Calculated properties

Crystal; Space group; Case; Method; Remark; Seebeck coefficient S at T = 600 K and doping concentration 1e+18 cm⁻³ [μV K⁻¹]; Seebeck coefficient S at T = 600 K and doping concentration 1e+19 cm⁻³ [μV K⁻¹]; Seebeck coefficient S at T = 600 K and doping concentration 1e+20 cm⁻³ [μV K⁻¹]; Seebeck coefficient S at T = 600 K and doping concentration 1e+21 cm⁻³ [μV K⁻¹]
trigonal AlZnAgF6; P-31c; positive charge carriers (holes); r²SCAN + SOC; The holes are so heavy that they may hop rather than move in bands, which the calculation assumes; 855; 656; 458; 258
monoclinic RuBiTe; P21/c; electrons as charge carriers; HSE06 + SOC; -; -629; -442; -261; -138
hexagonal ZnCaOSe; P63mc; positive charge carriers (holes); HSE06 + SOC; -; 557; 362; 186; 82
IrSi3P3; P21; electrons; HSE06 + SOC; -; -635; -438; -248; -91
BaTe3O8; C2/c; electrons; HSE06 + SOC; -; -650; -453; -266; -97
delafossite TaCuN2; -; electrons as charge carriers; HSE06 + SOC; -; -674; -476; -280; -103
orthorhombic ordered Ba0.75Sr0.25S; Cmmm; electrons as charge carriers; r²SCAN + SOC; -; -593; -396; -206; -66
biphosphammite (NH6PO4); -; positive charge carriers (holes); HSE06 + SOC; The holes are so heavy that they may hop rather than move in bands, which the calculation assumes; 853; 655; 456; 257
trigonal GaBiTeO6; P312; electrons as charge carriers; HSE06 + SOC; -; -556; -360; -184; -66
orthorhombic Ge2SiS6; Ibam; positive charge carriers (holes); r²SCAN + SOC; -; 668; 470; 274; 101
monoclinic MoZnO4; C2/c; electrons as charge carriers; r²SCAN + SOC; -; -747; -549; -351; -160
monoclinic ZnSiAsP; Cc; positive charge carriers (holes); r²SCAN + SOC; -; 564; 372; 209; 94